First-principles data

r²SCAN+rVV10 with HSE06 band edges run on Fm-3m KBr(110) on Fddd Sc2Te3(001) finished: VBM of KBr relative to Sc2Te3 = -3.41 eV, CBM of KBr relative to Sc2Te3 = 1.78 eV
r²SCAN+rVV10 run on α-CaF2(110)/cubic MgSe2(110) interface finished: W_sep = 0.728 J m⁻², minimum atom–atom distance between film and substrate = 1.90 Å, dipole potential step across the interface = -2.67 eV
HSE06+SOC run on junction between GaN and In0.0625Al0.9375N on a (0001) AlN substrate finished: CBM of In0.0625Al0.9375N relative to GaN = 0.957 eV, calculated E_g(GaN) = 3.32 eV, calculated E_g(In0.0625Al0.9375N) = 4.97 eV
r²SCAN+rVV10 with HSE06 band edges run on Co(10-10) contact to single-layer antimonene (remark: the sheet didn't stay whole; this method failed a lab check: a barrier's change between two contacts, against spectra) finished: Φ_Bn = 1.00 eV, Φ_Bp = 0.465 eV
r²SCAN+rVV10 run on face-centered cubic Au(111)/monoclinic ScAl3N4(010) [wurtzite (11-20)] interface (remark: this method failed a lab check: work of separation) finished: W_sep = 1.36 J m⁻²
r²SCAN+rVV10 with HSE06 band edges run on hexagonal BeO(10-10)/orthorhombic GeSe(100) heterojunction finished: VBM of BeO relative to GeSe = -3.38 eV, CBM of BeO relative to GeSe = 4.88 eV
DFT-r2SCAN run on orthorhombic YCoSi in Pnma finished: formation energy = -0.66 eV per atom
r²SCAN+rVV10 with HSE06 band edges run on TiO2(100) [P4_2/mnm]/low-BaSi2O5(100) heterojunction finished: VBM of TiO2 relative to BaSi2O5 = -1.76 eV, CBM of TiO2 relative to BaSi2O5 = -5.07 eV
r²SCAN+rVV10 run on Fm-3m CaSe(100) on Pnma MoO3(100) finished: W_sep = 0.379 J m⁻², minimum atom–atom distance between film and substrate = 2.47 Å, dipole potential step across the interface = -1.67 eV
r²SCAN with hybrid band edges run on a-Ta0.7P0.3O2.5/GaN (remark: a learned potential made the glass; this method failed a lab check: barrier for electrons) finished: CBM of Ta0.7P0.3O2.5 relative to GaN = 1.61 eV
r²SCAN+rVV10 run on fcc Cu(111)/rhombohedral ScBO3(10-14) interface finished: minimum atom–atom distance between film and substrate = 2.05 Å, dipole potential step across the interface = 0.809 eV
r²SCAN+rVV10 run on Td-WTe2 contact to single-layer antimonene finished: unrelaxed work of adhesion = 0.224 J m⁻², equilibrium interlayer distance d_eq = 3.54 Å, work function Φ of the contact = 4.72 eV, VL shift on addition of the two-dimensional layer = 0.0426 eV